DFT results

With r²SCAN+rVV10, we obtain for a wurtzite Al0.67Sc0.33N(0001) film sandwiched between Ta-terminated TaN(111) electrodes under short-circuit conditions (8 cation planes thick, ordered alloy with zigzag chains of the rarer cation, rock-salt TaN strained to fit the film, abrupt single-domain model, polarized from bottom to top, with one N moved from the film's outermost layer into the electrode at the top interface, one per 55 Å², neutral cell, planes counted from the interface that the polarization points away from) (remark: not checked against measurements; the electrode is strained by up to 5.4%; an electrode reconstructed; the defect may be spread over several sites) a band shift due to the defect at cation plane 7, relative to EF of 0.10 eV and a band shift due to the defect at cation plane 8, relative to EF of -0.08 eV.